Simulation summary

Calculations on 1L-ZrSe2/1L-MoTe2 with r²SCAN+rVV10 with HSE06 band edges yield a conduction band offset ΔE_c (positive if lower in MoTe2) of -1.06 eV. With r²SCAN+rVV10 with HSE06 band edges, we obtain for PdS2 on PtS2 a conduction band offset ΔE_c (positive if lower in PtS2) of 0.197 eV.